We ran r2SCAN+rVV10 on triclinic Cs2P2Se6Zn (P-1, #2) and found that its Pugh ratio (K/G) is 2.41, its P-wave velocity VP is 2.55 km/s, its transverse speed of sound is 1.32 km/s, its vm is 1.47 km/s, its Debye temperature is 141 K and its amorphous limit of the lattice thermal conductivity is 0.30 W m-1 K-1.
We ran r2SCAN on CrPd6Pt2 (P-1) (remark: metallic, and in good metals electrons carry most of the heat) and found that its Pugh ratio (K/G) is 3.21, its P-wave velocity VP is 4.54 km/s, its transverse speed of sound is 2.13 km/s, its vm is 2.40 km/s, its Debye temperature is 290 K and its amorphous limit of the lattice thermal conductivity is 0.81 W m-1 K-1.
When triclinic O12Sb4V (P1, #1) is calculated with r2SCAN+U, the Pugh ratio (K/G) is 1.57, the P-wave velocity VP is 6.19 km/s, the transverse speed of sound is 3.63 km/s, the vm is 4.03 km/s, the Debye temperature is 524 K and the amorphous limit of the lattice thermal conductivity is 1.4 W m-1 K-1.
We ran r2SCAN+rVV10 on 4Hb-S2Ta (remark: metallic, and in good metals electrons carry most of the heat) and found that its Pugh ratio (K/G) is 1.48, its P-wave velocity VP is 3.76 km/s, its transverse speed of sound is 2.24 km/s, its vm is 2.48 km/s, its Debye temperature is 275 K and its amorphous limit of the lattice thermal conductivity is 0.64 W m-1 K-1. When S2Ta (1T, P-3m1) is measured, the Debye temperature is 172 K (powder, calorimetric, from T^3 term, counting one atom per formula unit, low-temperature heat capacity).
When monoclinic B3InO6 (C2, #5) is calculated with r2SCAN, the Pugh ratio (K/G) is 4.28, the P-wave velocity VP is 6.03 km/s, the transverse speed of sound is 2.54 km/s, the vm is 2.88 km/s, the Debye temperature is 374 K and the amorphous limit of the lattice thermal conductivity is 1.2 W m-1 K-1.
When MnIn2SnO6 (R-3) is calculated with r2SCAN+U, the Pugh ratio (K/G) is 2.06, the P-wave velocity VP is 5.49 km/s, the transverse speed of sound is 2.98 km/s, the vm is 3.32 km/s, the Debye temperature is 420 K and the amorphous limit of the lattice thermal conductivity is 1.1 W m-1 K-1.
When monoclinic AuLa5S4 (C2/m, #12) is calculated with r2SCAN+rVV10 (remark: metallic, and in good metals electrons carry most of the heat), the Pugh ratio (K/G) is 2.32, the P-wave velocity VP is 4.39 km/s, the transverse speed of sound is 2.30 km/s, the vm is 2.57 km/s, the Debye temperature is 257 K and the amorphous limit of the lattice thermal conductivity is 0.57 W m-1 K-1.
We ran r2SCAN on cubic AlFeTa6 (Pm-3, #200) (remark: metallic, and in good metals electrons carry most of the heat) and found that its Pugh ratio (K/G) is 1.97, its P-wave velocity VP is 4.69 km/s, its transverse speed of sound is 2.58 km/s, its vm is 2.88 km/s, its Debye temperature is 334 K and its amorphous limit of the lattice thermal conductivity is 0.83 W m-1 K-1.